Crystal & Theory & Net moment [μB per atom] \\
\hline
antiperovskite Co3InN & r²SCAN & 0.65 \\